Simulation summary

3C-SiC [F-43m], nitrogen dopant on a carbon site adjacent to a missing silicon atom, 3C polytype, charge -1, spin 1, about C3v symmetry, nucleus: C with 4 Si at 1.87 to 1.91 Å, 2.97 Å from the atom with the most spin, mean of 3 alike by PBEsol on HSE06 geometries -> isotropic ¹³C hyperfine coupling a 5.45 MHz, axial ¹³C hyperfine coupling b (A∥ = a + 2b) 1.52 MHz, net spin on the atom (in its Voronoi cell) 0.028 electrons
C [Fd-3m], Mg on C's site next to interstitial C, charge -1, spin 1/2, about Cs symmetry, nucleus: C with 4 C at 1.34 to 1.51 Å, part of the defect, 1.34 Å from the atom with the most spin by DD-PBE0 on HSE06 geometries -> isotropic ¹³C hyperfine coupling a -24.3 MHz, axial ¹³C hyperfine coupling b (A∥ = a + 2b) -2.07 MHz, net spin on the atom (in its Voronoi cell) 0.003 electrons